Crystal; Case; Functional; Remark; Energy of solution of Lu from cubic bixbyite Lu2O3, releasing monoclinic HfO2 [eV per Lu]; Dopant-induced change in the vacuum energy difference across the slab (surface with higher E_vac before doping minus the opposite surface) [eV]
polar o-phase (Pca21) Hf0.5Zr0.5O2 (100) film with 6 layers of metal ions and vacuum on both sides; polarization along c, layer-ordered Hf/Zr, 1×2 surface cell, clean faces, 2 Lu on Hf sites and 1 O vacancy per 51 Å², dopants in the second cation layer on the side whose vacuum level was lower in the undoped film; r2SCAN on r2SCAN+rVV10 geometries; "not checked against measurements; the doped film is only metastable"; 0.459; -0.53